Calculated properties

- HfTa2NbC4 (space group R3m, No. 160), Pb substitutional on Hf, on 1 of 4 sublattice sites: r2SCAN-L density of states N(E) averaged over approximately E_F ± 0.4 eV 0.328 states/eV per atom
- Ni2AuGa (space group P4/mmm, No. 123), Ge substitutional on Ga, on 1 of 8 sublattice sites: r2SCAN+SOC (remark: doubtful: the average over energy may be far from the value at the Fermi level itself, and can even change the other way) density of states N(E) averaged over approximately E_F ± 0.4 eV 0.447 states/eV per atom
- Ba4ScNb3O12 (space group Im-3m, No. 229), neutral Nb monovacancy, 40 atoms per supercell: r2SCAN+D3(BJ)-ATM density of states N(E) averaged over approximately E_F ± 0.4 eV 0.165 states/eV per atom
- PtPd3Ga4 (space group R3, No. 146), Au substitutional on Pd, on 1 of 12 sublattice sites: HSE06 density of states N(E) averaged over approximately E_F ± 0.4 eV 0.154 states/eV per atom
- Hf2TiV2S10 (space group P-3m1), Bi substituting for V, 1 in 6: rVV10 (remark: doubtful: the cells may differ in a second way, such as a distortion that only some of them made, so their differences needn't come from the stated change) density of states N(E) averaged over approximately E_F ± 0.4 eV 0.356 states/eV per atom, spin polarization near the Fermi level 62.46 %, maximum site-projected spin moment 1.246 μB
- Zr6MnAu (space group Cmmm, No. 65): r2SCAN density of states N(E) averaged over approximately E_F ± 0.4 eV 0.974 states/eV per atom
- Ca2PtNi3 (space group R-3m, No. 166), Ti substitutional on Ca, on 1 of 8 sublattice sites: MS-B86bl density of states N(E) averaged over approximately E_F ± 0.4 eV 0.812 states/eV per atom
- Ag5Al3 (space group Cm, No. 8), neutral H at an interstitial site, 32 atoms per supercell: PBEsol density of states N(E) averaged over approximately E_F ± 0.4 eV 0.243 states/eV per atom
- ordered NbSe1.5Te0.5 (space group P-6m2, No. 187): EV93 density of states N(E) averaged over approximately E_F ± 0.4 eV 0.789 states/eV per atom
- IrPtGe2 (space group P21/m, No. 11), neutral Pt monovacancy, 32 atoms per supercell: GAM density of states N(E) averaged over approximately E_F ± 0.4 eV 0.253 states/eV per atom
- Ba3LaFe2O9 (space group P-3m1, No. 164), neutral Ba monovacancy (9-fold site), 30 atoms per supercell: MS0 density of states N(E) averaged over approximately E_F ± 0.4 eV 0.143 states/eV per atom, spin polarization near the Fermi level -76.60 %, total spin magnetic moment of the cell 12 μB, maximum site-projected spin moment 2.375 μB
- Ba2AuN2 (space group P-1): PBEsol density of states N(E) averaged over approximately E_F ± 0.4 eV 0.514 states/eV per atom
- SrAgCuSi2 (space group I-4m2, No. 119), Pb substitutional on Si, on 1 of 10 sublattice sites: r2SCAN+rVV10+SOC density of states N(E) averaged over approximately E_F ± 0.4 eV 0.317 states/eV per atom
- SrCa3Pt (space group Pm-3m, No. 221), Ag substitutional on Pt, doped with 25% silver: rev-vdW-DF2 density of states N(E) averaged over approximately E_F ± 0.4 eV 0.697 states/eV per atom
- TiTaW4 (space group Cmmm, No. 65): rev-vdW-DF2 density of states N(E) averaged over approximately E_F ± 0.4 eV 0.708 states/eV per atom
- VMnIr2 (space group P4/mmm, No. 123): PBEsol (remark: doubtful) density of states N(E) averaged over approximately E_F ± 0.4 eV 0.838 states/eV per atom, spin polarization near the Fermi level -25.48 %, maximum site-projected spin moment 2.080 μB